DFT results

* Hf2TaRu5B2 (P4/mbm): r²SCAN volume per atom 13.7 Å^3/atom
* Sn6CuCa2 (Amm2): r²SCAN volume per atom 26.4 Å^3/atom